Relaxed structures from a DFT study of F on O's site next to Sn on Ga's site in Ga2O3 (C2/m); on the O site with 3 Ga at 1.84 to 1.94 Å and the Ga site with 6 O at 1.94 to 2.07 Å

They can include metastable forms, forms that only their symmetry keeps from distorting, and reference structures, such as a clean host or a free molecule. Many lattices were held, and may come from another functional. Learned potentials proposed many of the starting structures, and made any amorphous part.

A supercell with the defect (1 F, 67 Ga, 101 O and 1 Sn atoms), relaxed in r2SCAN:
170
Lattice="-3.3507 -4.5598 -11.2842 -1.3888 -12.1593 5.641 -10.8679 6.0797 -5.6454" pbc="T T T"
Ga -13.5 1.531 -15.272
O -13.037 -4.564 -13.494
O -13.047 -1.523 -13.5
O -13.052 1.526 -13.494
Ga -10.19 -3.05 -12.957
Ga -10.192 -0.015 -12.949
O -9.188 -4.568 -12.655
O -9.185 -1.534 -12.671
Ga -13.398 -6.083 -12.347
Ga -13.405 -3.041 -12.341
Ga -13.403 0.001 -12.343
O -11.515 -6.073 -11.65
O -11.523 -3.035 -11.653
O -11.534 0.01 -11.652
O -5.38 -4.556 -11.632
O -7.437 -3.043 -10.951
O -13.572 -7.6 -10.947
O -7.438 -6.063 -10.933
O -13.576 -4.561 -10.94
O -13.586 -1.511 -10.944
Ga -11.695 -7.597 -10.254
Ga -11.714 -4.54 -10.252
Ga -11.715 -1.486 -10.259
Ga -11.699 1.538 -10.252
Ga -11.68 -10.631 -10.237
Ga -5.532 -6.083 -10.242
Ga -5.546 -3.045 -10.233
O -9.817 -1.458 -9.961
O -9.797 -7.578 -9.921
O -3.622 -6.061 -9.934
O -9.801 -4.505 -9.903
O -9.8 1.537 -9.903
Ga -8.81 -6.042 -9.68
Ga -8.801 -2.957 -9.698
Ga -8.779 -9.091 -9.58
Ga -8.79 0.03 -9.612
O -12.049 -12.155 -9.081
O -12.046 -9.111 -9.08
O -5.732 -7.624 -9.106
O -12.059 -6.073 -9.103
O -5.906 -4.568 -9.061
O -12.094 -3 -9.117
O -5.882 -1.519 -9.09
O -12.084 0.029 -9.091
O -12.065 3.055 -9.093
F -7.914 -6.864 -8.219
O -8.246 -2.747 -7.965
O -8.305 -12.201 -7.846
O -8.355 -9.24 -7.797
O -8.309 0.084 -7.846
Ga -5.435 -13.686 -7.3
Ga -5.443 -10.655 -7.296
Ga -11.553 -9.116 -7.312
Ga -5.428 -7.624 -7.303
Ga -11.635 -6.072 -7.32
Ga -5.364 -4.557 -7.298
Ga -11.694 -2.951 -7.332
Ga -5.454 -1.513 -7.309
Ga -11.595 0.044 -7.321
Ga -11.582 3.064 -7.324
O -10.547 -7.567 -7.062
O -4.436 -12.169 -7.022
O -10.593 -10.657 -6.995
O -4.438 -9.144 -7.002
O -4.43 -6.103 -7.011
Sn -8.655 -4.577 -6.986
O -10.787 -4.488 -6.986
O -4.423 -3.012 -7.024
O -10.609 -1.483 -7.043
O -10.581 1.55 -7.036
O -10.568 4.572 -7.04
Ga -8.659 -13.709 -6.698
Ga -8.679 -10.725 -6.661
Ga -2.52 -3.026 -6.696
Ga -8.688 -1.421 -6.685
Ga -8.675 1.567 -6.675
Ga -8.683 -7.759 -6.576
O -6.77 -13.687 -5.998
O -6.769 -10.666 -5.98
O -12.896 -9.107 -6.011
O -6.764 -7.645 -5.994
O -12.928 -6.094 -5.984
O -6.667 -4.557 -5.955
O -6.771 -1.496 -5.991
O -6.779 1.533 -5.986
O -8.827 -3.04 -5.354
O -8.838 -12.183 -5.274
O -8.808 -6.209 -5.277
O -2.713 -4.544 -5.296
O -2.713 -1.516 -5.29
O -8.837 0.012 -5.291
O -8.837 3.052 -5.285
O -8.838 -9.182 -5.234
Ga -6.928 -12.167 -4.593
Ga -6.916 -9.144 -4.57
Ga -13.086 -7.589 -4.599
Ga -6.927 -6.092 -4.584
Ga -6.935 -3.041 -4.611
Ga -6.938 0.003 -4.6
Ga -6.947 3.045 -4.592
O -5.026 -15.195 -4.267
O -5.02 -12.154 -4.266
O -11.174 -7.603 -4.286
O -11.152 -4.577 -4.262
O -11.159 -1.536 -4.281
O -5.037 0.005 -4.255
O -11.137 1.499 -4.303
O -5.016 -9.123 -4.248
O -5.024 -6.085 -4.246
O -5.033 -3.033 -4.247
Ga -4.03 -13.674 -3.981
Ga -4.02 -10.641 -3.966
Ga -4.022 -7.6 -3.961
Ga -10.156 -6.099 -3.981
Ga -4.035 -4.555 -3.975
Ga -10.149 -3.053 -4.015
Ga -4.036 -1.515 -3.977
Ga -10.166 -0.017 -3.978
Ga -10.185 3.038 -3.984
Ga -10.189 -9.116 -3.946
O -7.322 -1.524 -3.453
O -7.294 -10.654 -3.428
O -7.276 -7.616 -3.431
O -7.324 -4.562 -3.446
O -7.312 1.517 -3.443
O -3.547 -13.664 -2.209
O -3.551 -10.633 -2.189
O -9.681 -9.088 -2.192
O -3.557 -7.601 -2.185
O -9.679 -6.079 -2.209
O -3.571 -4.562 -2.194
O -9.683 -3.038 -2.232
O -3.557 -1.523 -2.205
O -3.555 1.503 -2.211
Ga -6.841 -10.639 -1.653
Ga -6.832 -7.596 -1.654
Ga -6.832 -4.554 -1.671
Ga -6.841 -1.524 -1.682
O -5.838 -12.155 -1.373
O -5.841 -9.12 -1.366
O -5.837 -6.073 -1.373
O -11.95 -4.562 -1.378
O -5.832 -3.035 -1.382
Ga -10.042 -4.552 -1.069
Ga -3.917 -0.011 -1.058
Ga -3.94 -12.156 -1.04
Ga -3.95 -9.116 -1.023
Ga -10.053 -7.578 -1.034
Ga -3.935 -6.076 -1.028
Ga -3.923 -3.042 -1.043
O -2.046 -6.066 -0.351
O -8.164 -4.553 -0.363
O -2.039 -3.029 -0.372
O -2.086 -9.081 -0.322
O -8.16 -7.592 -0.345
O -10.21 -6.069 0.347
O -4.101 -10.636 0.36
O -4.114 -7.577 0.37
O -4.096 -4.534 0.386
Ga -2.199 -10.637 1.049
Ga -2.181 -4.574 1.032
Ga -2.215 -7.603 1.064
O -6.431 -9.114 1.382
O -6.429 -6.056 1.385
Ga -5.431 -10.633 1.664
Ga -5.447 -7.585 1.671
O -2.571 -12.151 2.208
O -2.565 -9.128 2.215
O -2.553 -6.084 2.211
Ga -2.091 -12.15 3.978
